Computed values

Q: What does HSE06 on r²SCAN geometries give for an O atom (bonded to 1 In and 2 Ga; 3.41 Å from the defect) at an O vacancy holding one H (charge +1; as H on metal; the missing O was bonded to 1 In, 1 Ga and 2 Zn; nearest metals Ga at 1.9 Å, Zn at 2.0 Å, In at 2.1 Å, Zn at 2.6 Å and Ga at 3.5 Å) in amorphous InGaZnO4 (cooled at 270 K/ps) (remark: such values missed their lab check; a learned potential made the glass)?
A: The ¹⁷O quadrupolar coupling constant C_Q is 5.39 MHz.